DFT results

originally adsorbate-free amorphous HfO2 following an uptake of 2.5 HCl per nm² (1.20 nm² cell) was studied in RPBE//r2SCAN+rVV10 (remark: a rebuilt layer, which a real surface needn't reach; one patch of a glass that a learned potential made), where its surface-modification-induced change in vacuum level relative to the electrostatic potential at the slab center equals 0.02 eV. initially bare β-Si3N4(10-10), after adsorbing 6.8 HCl per nm² (1.32 nm² cell) was studied in RPBE//r2SCAN+rVV10 (remark: a rebuilt layer, which a real surface needn't reach), where its surface-modification-induced change in vacuum level relative to the electrostatic potential at the slab center equals -0.35 eV. Si(111) with one H on every top Si atom after H→Br exchange of 5.2 per nm² (1.15 nm² cell) was studied in r2SCAN+rVV10 (remark: this method missed its lab check on level shifts), where its surface-modification-induced change in vacuum level relative to the electrostatic potential at the slab center equals 0.70 eV.